Computed values

Calculations on MoOCl4 adsorbed on a full inhibitor layer of butylphosphonic acid (bound by BuPO3H2 + OH* → PC4H10O3* + H2O; 3.4 per nm²) on amorphous SiO2 with 4.1 OH/nm² (cell footprint 1.45 nm², gas pressure set to 10 Pa) with transition-state theory on rev-vdW-DF2//r2SCAN+rVV10 (remark: not checked against measurements; one patch of a glass that a learned potential made; the slab has a lower form; with estimated vibrations) yield a log10(equilibrium coverage) of the molecularly adsorbed species at 400 °C, as a fraction of sites and with reactions neglected of -9.3.